First-principles data

Q: What does r2SCAN+rVV10 give for (H$_{3}$O)NO$_{3}$ (Pna2$_{1}$, no. 33)?
A: The ΔE$_{f}$ is -0.7 eV/atom.

Q: What does DFT-r2SCAN give for NiSc$_{4}$N$_{3}$ (Cmcm, no. 63)?
A: The ΔE$_{f}$ is -1.7 eV/atom.